Simulation summary

Compound & Space group & System & Method & Remark & Result \\
\hline
titanium nitride & Fm-3m & sulfur interstitial defect, most stable site, S takes a site of N and pushes that atom out, S next to 6 Ti and 6 N, host N displaced off the lattice sites, S taken from H2S with release of H2 & r²SCAN+rVV10 on rescaled r²SCAN geometries & not checked against measurements; the small cell strains the interstitial, raising its energy & E_sol (no ZPE) 7.49 eV; dissolution energy with r2SCAN zero-point correction 7.43 eV \\
Ga₂PdLu & Cmcm & r2SCAN structure, axes a < c < b & LAK + Boltzmann transport with a constant mean free path & the same calculation in r2SCAN missed its lab check & low-field ordinary Hall constant at 295 K for a field applied along the a direction (positive if hole-like) 3.11 ×10⁻¹⁰ m³/C; weak-field ordinary Hall coefficient at 295 K with the magnetic field along the b axis 5.50 ×10⁻¹⁰ m³/C; ordinary part of the weak-field Hall coefficient at 295 K for H//c (RH < 0 if electron-like) 3.27 ×10⁻¹⁰ m³/C; orientationally averaged weak-field ordinary Hall coefficient at 295 K 3.96 ×10⁻¹⁰ m³/C \\
gas-phase reaction AlHBr2 → AlBr2 + H & - & - & ωB97M(2)//PBE0-D3(BJ) & not checked against measurements & BDE_298 345.3 kJ/mol \\
oxygen vacancy (V_O) in the vicinity of the HfO₂/Si(001) interface & - & 0.3 Å into the amorphous HfO2 from interface 1, the upper (001) face of Si against HfO2, total charge 0, reaction: among the atoms of the O vacancy + H2, a step that breaks Si-H, Si-H and O-Hf and forms Si-H and Si-H & RPBE & one path at one site in one model; a more direct path may be much lower; not checked against measurements & Ea,fwd 0.91 eV; reverse barrier 0.60 eV \\
indium zinc oxide (amorphous, 1 In per 3 Zn) & - & O atom (bonded to 1 In and 3 Zn; 3.42 Å from the defect) at interstitial H (charge +1; as a hydroxyl; nearest metals Zn at 2.4 Å, Zn at 2.4 Å, Zn at 2.5 Å, Zn at 2.9 Å and Zn at 2.9 Å) & r2SCAN & such values missed their lab check; a learned potential made the glass & ¹⁷O quadrupole coupling C_Q (eQV_zz/h) 4.66 MHz; EFG asymmetry parameter η 0.01 \\
diamond cubic Si & Fd-3m & interstitial As, charge 0, spin 1/2, about Cs symmetry, nucleus: As with 3 Si at 2.27 to 2.71 Å, part of the defect and with the most spin & DD-PBE0 on HSE06 geometries & - & quadrupole coupling constant e²qQ/h of ⁷⁵As 114 MHz; site spin magnetisation (Voronoi-cell integration) 0.378 electrons \\
platinum (111) surface, bare before adsorption, with 7.5 × 10¹⁴ Cl atoms/cm² adsorbed & - & removal of one surface atom as PtCl(g), 0.80 nm² cell & RPBE//r²SCAN+rVV10 & not checked against measurements; an upper bound & E_removal (easiest site found, any ligands from the surface) 3.43 eV \\
amorphous HfO₂ surface with 6.7 OH groups per nm² following the reaction MoCl₅ → MoCl₄* + Cl* & - & H2 adsorbed, 1.19 nm² cell & optB88-vdW//r²SCAN+rVV10 & not checked against measurements; one patch of a glass that a learned potential made & energy change on adsorption of the intact molecule (negative if bound) -0.04 eV \\
SiH₂CH₃(ads) → CH₃(ads) + SiH₂(ads) on Mo₃Si(110) with Si termination & - & - & rev-vdW-DF2 & - & stretched C-Si bond length in the TS geometry (bond breaking) 2.21 Å; ν_imag of the transition state (magnitude, slab frozen) 255 cm^-1; net adsorbate charge at the transition state from Bader analysis -0.46 e; change in forward activation energy on including zero-point energy -0.02 eV \\
Cl⁻ production by DEA to gas-phase SbClBr₂ with SbBr₂ as the neutral fragment & - & - & ωB97M-V//ωB97X-D3(BJ) & not checked against measurements & 0 K thermochemical threshold energy -0.32 eV \\
amorphous oxide with a metal composition of In:Ga:Zn = 4:2:3 & - & O atom (bonded to 1 In, 1 Ga and 2 Zn; to 1 In, 1 Ga and 1 Zn without the defect; 2.80 Å from the defect) at an O vacancy holding two H (charge 0; as two H on metals; the missing O was bonded to 2 In and 2 Ga; nearest metals Ga at 1.7 Å, Ga at 2.2 Å, In at 2.4 Å, In at 2.4 Å and Zn at 3.6 Å) & LAK on r²SCAN geometries & such values missed their lab check; a learned potential made the glass & ¹⁷O quadrupole coupling C_Q (eQV_zz/h) 3.28 MHz \\
P21/c monoclinic phase of ZrO₂ with La dopants at 6.25% of cation sites and charge-neutralizing O vacancies at 1.56% of sites & - & clamped to the polar phase's (111) plane at +2% biaxial strain, in its own lowest orientation, one quasi-random Zr30La2O63 cell & LDA & not checked against measurements & mean strain-clamped static permittivity, electronic plus ionic 21.5; strain-clamped static relative permittivity normal to the film, long axis at about 55° and twofold axis at about 55° to the normal, which lies in the obtuse angle 21.8; ε∞ (mean) 5.43; minimum principal static dielectric constant (clamped, constant strain) 18.7; intermediate principal value of the clamped static dielectric tensor 22.2; largest principal static dielectric constant at fixed strain 23.6 \\
aqueous cleavage of the Sn-O bond of Sn(OH)3-OZn(OH)(H2O)2 (a cluster model of an oxide of In, Ga, Zn or Sn, such as IGZO or ITO) by water & - & 3 further explicit waters, in pure water, hydrolysis & r²SCAN-D4/SMD//B3LYP-D4 & this method missed its lab check; includes the metal's uptake of water; the metal may hold too few waters; forms with a further bridge, which can be much lower, were left out & free energy of the pre-reaction complex with respect to the isolated reactants at 25 °C -114.2 kJ/mol; ΔG(separated reactants → TS) at 25 °C for Sn–O rupture -60.6 kJ/mol; G(product complex) − G(separated reactants) at 25 °C -69.0 kJ/mol \\
unsupported (-111) nanosheet comprising 2 cationic layers of m-Hf₀.₅Zr₀.₅O₂ (P21/c) & - & Hf and Zr in alternate planes, with 4 × (O replaced by 2 F) on each face per 44 Å² cell & HSE06 on r²SCAN+rVV10 geometries & not checked against measurements; it may have no barrier to the lower form; only metastable; the k-mesh can miss a band edge & depth of the bulk conduction band minimum below the higher of the two surface vacuum levels 5.77 eV; bulk-referenced electron affinity (lower-vacuum-level side) 5.19 eV \\
single gas-phase pair of neutral Sn and La atoms & - & lowest electronic state found, relative to the separate atoms & scalar-relativistic Hartree-Fock & not checked against measurements & interaction potential at an internuclear distance of 0.35 Å 10095.6 eV; interaction potential at an internuclear distance of 0.4 Å 7053.2 eV; interaction potential at an internuclear distance of 0.45 Å 5054.0 eV; interaction potential at an internuclear distance of 0.5 Å 3714.9 eV; interaction potential at an internuclear distance of 0.6 Å 2054.1 eV; interaction potential at an internuclear distance of 0.7 Å 1229.2 eV \\
the gas-phase dissociative ionization e⁻ + AsFBr → AsBr + F⁺ + 2 e⁻ & - & - & PBE0-D3(BJ)//ωB97X-D3(BJ) & not checked against measurements & 0 K thermochemical threshold energy 21.66 eV \\
V_Si near the SiO₂/Si₀.₇₅Ge₀.₂₅(001) interface (Si₀.₇₅Ge₀.₂₅ pseudomorphic to Si) & - & 2.0 Å into the Si0.75Ge0.25 from interface 2, at a site bonded to 4 Si & r2SCAN & one site in one model; a nearby site is lower; a lower state of another sort isn't counted; the defect moves or rebonds away from this site; includes a wider rearrangement of the stack; the carrier is trapped on other atoms nearby; not converged with the cell's size; the same calculation in HSE06 missed its lab check & U_eff (q = +1) -1.33 eV; U_eff (q = 0) 2.42 eV \\
tungstenite (tungsten disulfide) & P6₃/mmc & iron interstitial defect & r²SCAN+rVV10 with HSE06 band edges & a lower state may be missing; a charge may not be stable & lowest charge state that is stable -2 e \\
bare Ru(0001) slab & - & inhibitor layer of benzenethiol (bound by PhSH → C6H5* + S* + ½ H2), 1.57 nm² cell & r²SCAN+rVV10 & this method missed its lab check on layers' densities and losses; the first product reacted further; this form may be reached only by further steps & reaction energy per molecule for raising the grafting density from 0 to 0.6 nm⁻² -5.23 eV; reaction energy per molecule for raising the grafting density from 0.6 to 1.3 nm⁻² -4.82 eV; reaction energy per molecule for raising the grafting density from 1.3 to 1.9 nm⁻² -4.56 eV; reaction energy per molecule for raising the grafting density from 1.9 to 2.5 nm⁻² -2.18 eV \\
gas-phase ion-pair formation e⁻ + PMe2(NHtBu) → PMe(NHtBu)⁺ + CH3⁻ + e⁻ & - & - & PBE0-D3(BJ)//ωB97X-D3(BJ) & not checked against measurements & 0 K thermochemical threshold energy 9.14 eV \\
CH₃CHCH₂(ads) on RhAl(110) with Al/Rh termination & - & - & rev-vdW-DF2 & - & shortest C–Rh bond length between adsorbate and surface 2.24 Å; longest carbon-hydrogen bond length in the adsorbate 1.10 Å; maximum C–C bond distance in the adsorbate 1.51 Å \\
reactant complex (RC) for AlCl₃ + HN(CH₃)₂ → Al(N(CH₃)₂)Cl₂ + HCl (protolysis, gas phase) & - & singlet & ωB97X-D3(BJ) & - & H-Cl internuclear distance for the bond formed in going from reactants to products 3.23 Å; MBO of the H–Cl bond that forms in the reaction 0.00 \\
the gas-phase dissociative ionization e⁻ + SeH(OtBu) → Se(OtBu)⁺ + H + 2 e⁻ & - & - & r²SCAN-D4//ωB97X-D3(BJ) & not checked against measurements & 0 K thermochemical threshold energy 10.92 eV \\
single gas-phase pair of neutral F and Cr atoms & - & lowest electronic state found, spin-unrestricted & scalar-relativistic Hartree-Fock & unlike r2SCAN's & net number of unpaired electrons at 0.2 Å 3; net number of unpaired electrons at 0.35 Å 3; net number of unpaired electrons at 0.4 Å 3; net number of unpaired electrons at 0.45 Å 3; net number of unpaired electrons at 0.7 Å 3; net number of unpaired electrons at 0.8 Å 3 \\